compound & space group & system & method & remark & result \\
\hline
SrNi2Ga5 & Immm & - & GGA-PBEsol & - & bulk modulus B$_{0}$ 82 GPa \\
SnCN$_{2}$ & P6$_{3}$/mmc, no. 194 & - & WC & - & volume 16 Å³/atom \\
Mo3ReS6Te2 & Imm2 & +1.5% biaxial strain in the (010) plane, other dimensions held & rev-vdW-DF2 & - & DOS near E$_{F}$ (about ±0.4 eV) 0.326 states/eV per atom; elastic strain energy 5.095 meV atom⁻¹; mean in-plane normal stress in the tension-positive convention 2.834 GPa \\
BaAuP & P-6m2 & - & PET-OMat-S (machine-learned potential) & - & lowest optical-branch frequency at the BZ center (negative for an imaginary mode) 40.51 1/cm \\
ZnNi$_{6}$Mn & P$\bar{6}$m2, no. 187 & uniaxially strained by -3.6% along [1$\bar{1}$00] & WC & - & net spin moment 0.7 μB/atom \\
TaHf$_{2}$Se$_{6}$ & R$\bar{3}$, no. 148 & - & HSE06+D3(BJ) & - & DOS near E$_{F}$ (about ±0.2 eV) 0.319 states/eV per atom \\
Hf2CrSi2 & C2/m & - & PET-OMat-S (machine-learned potential) & - & arithmetic mean of the Voigt and Reuss shear moduli 76.42 GPa; Hill Young's modulus E$_{H}$ 196.2 GPa; VRH Poisson's ratio 0.284; longitudinal wave speed c$_{L}$ in a polycrystal 5.169 km s⁻¹; S-wave velocity of the polycrystalline material 2.839 km s⁻¹; Debye temperature from elastic wave velocities 371.6 K \\
Mo4Cu3O12 & Im-3 & - & HSE & doubtful: it includes the strain energy of another functional's geometry & heat of formation -1.5 eV per atom \\